Computed values

Crystal  Symmetry  System  Method  Remark  Result  lab value
NaSr₂LaTi₄O₁₂  P4̄2m  -  HSE  -  E_f -3.22 eV/atom  -
Zn₂SiO₄-III  -  -  r²SCAN  -  calculated minimum direct band gap 3.37 eV  Zn2SiO4 (willemite, R-3): band gap = 5.4 eV
Fe-Co compound Fe₉Co₇  Pm3̄m  (211) slab  r²SCAN  -  surface energy σ 2.94 J/m²  -
Ca₂Cu₃SbO₆  R3̄c  -  Kwant, on bands from HSE06 with spin-orbit coupling  or more  tunnelling resistance at zero bias 5 log₁₀ of Ω cm²  -
L10 MnAl  -  -  r2SCAN+DMFT at 600 K with a fixed double counting, paramagnetic, with an assumed rate for phonons  -  DMFT resistivity at 600 K 145 micro-ohm cm; thermoelectric power calculated within DMFT at 600 K -0.1 μV/K  -
CuAlTe₂ (copper aluminum telluride)  I4̄2d  -  r2SCANh  -  atomic volume 27.4 Å^3/atom  -
Sr(N3)2  Fddd  -  r²SCAN  -  atomic volume 14.9 Å^3/atom  -
Cu₂CdSiTe₂Se₂  Fmm2  -  r2SCAN+rVV10  -  κL along a at 300 K (BTE, r2SCAN) 3.44 W m-1 K-1; phonon thermal conductivity along b at 300 K from r²SCAN Boltzmann transport calculations 3.35 W m-1 K-1; c-axis lattice thermal conductivity at 300 K from the Boltzmann transport equation with r2SCAN 2.79 W m-1 K-1; cutoff MFP giving half of the total lattice thermal conductivity at 300 K by the BTE with the r2SCAN meta-GGA 98.9 nm; direction-averaged phonon thermal conductivity of the isotopically pure crystal at 300 K from the Boltzmann transport equation with r2SCAN 3.22 W m-1 K-1; four-phonon contribution to the total scattering rate of heat-carrying phonons at 300 K (BTE, r2SCAN) 17.0 %  -
Sc3Ir2In3  P-62m  -  Eliashberg theory (on r2SCAN's linear response, with PBEsol's spin-orbit correction)  -  γ (r2SCAN, with SOC correction if any) 17.88 mJ/(mol K²); anisotropic Migdal–Eliashberg critical temperature Tc (r²SCAN, SOC-corrected where applicable) 1.5 K; electron-phonon mass enhancement parameter λ at the r2SCAN level, after any spin-orbit coupling correction 0.50; superconducting critical temperature Tc (isotropic Migdal–Eliashberg, r2SCAN, with any spin–orbit coupling correction) 1.1 K; clean-limit London penetration depth (r2SCAN, with any spin-orbit correction) 58 nm; intrinsic coherence length ξ0 (r²SCAN, SOC-corrected where applicable) 371 nm  -
ordered RhIn₀.₂Al₀.₈  P4/mmm  -  r²SCAN  -  magnetization M 0.00 Bohr magnetons per atom  -
Cu₂ZnGeTe₂S₂  P1  -  HSE  -  calculated band gap 1.34 eV  -
SrRh₃As₂ (strontium rhodium arsenide)  Imma  -  r²SCAN  -  vF (rms) 2.72 10⁵ m/s; a-axis plasma frequency 3.04 eV; b-axis plasma frequency 2.41 eV; unscreened plasma frequency along c 1.81 eV  -